DFT results

At the r2SCAN+rVV10 level, ordered Cs₂ErIn₀.₅Ga₀.₅Br₆ in P1̄, No. 2 (remark: 4f moments left out) shows a magnetic moment per atom of 0.00 Bohr magnetons per atom. According to r2SCAN+rVV10, KNaTiF₆ in P4/nmm, No. 129 has a magnetic moment per atom of 0.00 Bohr magnetons per atom. At the DFT-r2SCAN level, NaLiCuOF₂ in P1̄, No. 2 shows a magnetic moment per atom of 0.00 Bohr magnetons per atom. At the r2SCAN+U+rVV10 level, BiNi₃O₆ in Pc, No. 7 (remark: the magnetic order is undecided) shows a magnetic moment per atom of 0.10 Bohr magnetons per atom. According to DFT-r2SCAN, KTaS₄ in P3₁, No. 144 has a magnetic moment per atom of 0.00 Bohr magnetons per atom. According to DFT-r2SCAN, Sr₃Nb₂CS₄ in P2/m, No. 10 has a magnetic moment per atom of 0.00 Bohr magnetons per atom. According to DFT-r2SCAN, CoPdAs in P-62m has a magnetic moment per atom of 0.00 Bohr magnetons per atom. According to DFT-r2SCAN, Li₄Cu₅O₁₀ in C2/m, No. 12 has a magnetic moment per atom of 0.00 Bohr magnetons per atom. According to r2SCAN+rVV10, Sc₂Si₂N₄Se in Amm2, No. 38 has a magnetic moment per atom of 0.00 Bohr magnetons per atom. At the DFT-r2SCAN level, Nb₃Pd₄C₃ in P3, No. 143 shows a magnetic moment per atom of 0.00 Bohr magnetons per atom. According to DFT-r2SCAN, Cu₄O in C2/m, No. 12 has a magnetic moment per atom of 0.00 Bohr magnetons per atom. At the r2SCAN+rVV10 level, In₂AlAsP₂ in Cmc2₁, No. 36 shows a magnetic moment per atom of 0.00 Bohr magnetons per atom. At the r2SCAN+rVV10 level, Mg₂Fe₂Se₅ in C2, No. 5 shows a magnetic moment per atom of 0.00 Bohr magnetons per atom. According to r2SCAN+rVV10, PbAuInO₅ in P3m1, No. 156 has a magnetic moment per atom of 0.00 Bohr magnetons per atom. According to r2SCAN+U, BeMn2F6 in Pnma has a magnetic moment per atom of 0.00 Bohr magnetons per atom. At the DFT-r2SCAN level, Tc9Ge in Amm2 shows a magnetic moment per atom of 0.00 Bohr magnetons per atom.